Simulation summary

- Y4Pd12Si [Im-3m]: r2SCAN ε2^inter(3 eV) 14, ε2^inter(5 eV) 7.4
- intermetallic CaYRh2 [P4/mmm, tetragonal]: r2SCAN ε2^inter(3 eV) 7.3, ε2^inter(5 eV) 10
- LiGaGe (lithium gallium germanide) [P63mc, hexagonal]: r2SCAN ε2^inter(0.5 eV) 1.9, ε2^inter(0.75 eV) 3.3, ε2^inter(1 eV) 4.4, ε2^inter(1.25 eV) 5.4, ε2^inter(1.5 eV) 6.5, ε2^inter(2 eV) 14
- Zr6CoSb2 (zirconium cobalt antimonide) [P-62m, hexagonal]: r2SCAN ε2^inter(0.5 eV) 52, ε2^inter(0.75 eV) 31, ε2^inter(1 eV) 29, ε2^inter(1.25 eV) 34, ε2^inter(1.5 eV) 29, ε2^inter(2 eV) 21
- ZrRh6Ge3P [P-6m2]: r2SCAN ε2^inter(3 eV) 16, ε2^inter(5 eV) 10
- Ca3Ga4Si2 (calcium gallium silicide) [C2/m, monoclinic]: r2SCAN ε2^inter(0.5 eV) 45, ε2^inter(0.75 eV) 48, ε2^inter(1 eV) 22, ε2^inter(1.25 eV) 21, ε2^inter(1.5 eV) 17, ε2^inter(2 eV) 17
- intermetallic Pd4In3Sn [Im-3m, cubic]: r2SCAN ε2^inter(3 eV) 8.8, ε2^inter(5 eV) 8.2
- ZrCo2Ge2 (zirconium cobalt germanide) [I4/mmm, tetragonal]: r2SCAN ε2^inter(3 eV) 14, ε2^inter(5 eV) 13
- Mg8PdSi2 (magnesium palladium silicide) [C2/m, monoclinic]: r2SCAN ε2^inter(0.5 eV) 41, ε2^inter(0.75 eV) 39, ε2^inter(1 eV) 41, ε2^inter(1.25 eV) 41, ε2^inter(1.5 eV) 34, ε2^inter(2 eV) 29
- Y2CuSi3 (yttrium copper silicide) [Imm2, orthorhombic]: r2SCAN ε2^inter(0.5 eV) 14, ε2^inter(0.75 eV) 15, ε2^inter(1 eV) 28, ε2^inter(1.25 eV) 31, ε2^inter(1.5 eV) 23, ε2^inter(2 eV) 17
- Sr3Al2SnSi (strontium aluminum tin silicide) [Imm2, orthorhombic]: r2SCAN ε2^inter(3 eV) 14, ε2^inter(5 eV) 5.0
- cobalt pentlandite (Co9S8): r2SCAN ε2^inter(0.5 eV) 49, ε2^inter(0.75 eV) 47, ε2^inter(1 eV) 34, ε2^inter(1.25 eV) 30, ε2^inter(1.5 eV) 26, ε2^inter(2 eV) 29